Computed values

According to HISS, Mg at the Sn position (Mg(Sn)) in Pd5SnGe in No. 123 (1/4 substitution) has a density of states within about 0.4 eV of the Fermi level of 0.161 states/eV per atom. At the DFT (LDA) level, Zn at the Ga position (Zn(Ga)) in SrMgPd2Ga in No. 119 (1/5 substitution) shows a density of states within about 0.4 eV of the Fermi level of 0.442 states/eV per atom. According to HISS, Cu at the Pd position (Cu(Pd)) in Pd2B in No. 58 (1/16 substitution) has a density of states within about 0.4 eV of the Fermi level of 0.199 states/eV per atom. According to DFT-HSE06, Ti6Co5Ir in No. 71 has a density of states within about 0.4 eV of the Fermi level of 0.389 states/eV per atom, a spin polarisation near the Fermi level of 59.49 % and a largest spin moment on one atom of 1.730 μB.